the surface reaction CH<sub>3</sub>CH_ads → CH<sub>3</sub>C_ads + H_ads on IrAl(110), Al/Ir termination was studied in RPBE//rev-vdW-DF2 (remark: not checked against measurements), where its reaction energy (each species adsorbed separately) equals -0.51 eV.